{"formula": "Au1 O2 Po1 Rb5", "sg": "P4/mmm, no. 123", "case": "neutral Po-site vacancy (V_Po), 36-site supercell, all Δμ = 0 relative to the elemental phases", "xc": "PBEsol", "defect formation enthalpy ΔH_f [eV]": 3.2}
{"formula": "I5 In4 Tl1", "sg": "Immm, no. 71", "case": "neutral I-site vacancy (V_I) (site 1 of 3), 30-site supercell, all Δμ = 0 relative to the elemental phases", "xc": "PET-OMat-S (machine-learned potential)", "defect formation enthalpy ΔH_f [eV]": 2.1}
{"formula": "Mg3CdZn2S6", "sg": "R3m", "case": "neutral Zn vacancy (site 2 of 2), 48-atom cell, from the pure elements", "xc": "LDA", "remark": "doubtful: it includes the strain energy of another functional's geometry", "defect formation enthalpy ΔH_f [eV]": 4.4}
{"formula": "NbW3S6Se2", "sg": "Imm2", "case": "neutral S vacancy (next to 1 Nb and 2 W), 24-atom cell, from the pure elements", "xc": "r²SCAN", "remark": "doubtful: it includes the strain energy of another functional's geometry", "defect formation enthalpy ΔH_f [eV]": 3.2}